Formula & Symmetry & System & lab value & Functional & K_0 [GPa] \\
\hline
Sn7Se6Te & No. 12 & - & - & PET-OMat-S (machine-learned potential) & 43 \\
PdCoFe2 & No. 47 & - & - & MACE-MPA-0 (machine-learned potential) & 152 \\
Al2Ca & No. 191 & initially P6/mmm & Al2Ca (Fd-3m): bulk modulus 47 GPa & PET-MAD-S 1.6 (machine-learned potential) & 47 \\
NaCl-type indium phosphide & - & - & bulk modulus 130 GPa (NaCl, high-pressure phase, extrapolated to zero pressure, ADXD) & GFN1-xTB (tight binding) & 101 \\
PtCo2Fe3 & No. 164 & - & - & EAM (force field) & 229 \\
Pb3CuSe2Te2 & No. 6 & - & - & SevenNet-0 (machine-learned potential) & 36 \\
BiCa2 & No. 139 & - & - & PET-MAD-S 1.6 (machine-learned potential) & 31 \\
rhombohedral boron nitride & - & - & bulk modulus 33.4 GPa (rhombohedral, energy-dispersive XRD) & GFN1-xTB (tight binding) & 126 \\